Calculated properties

According to EAM (force field), L12 PdAu3 (space group Pm-3m) has a total-energy difference E − E_Pmm2 of -6.700 meV per atom.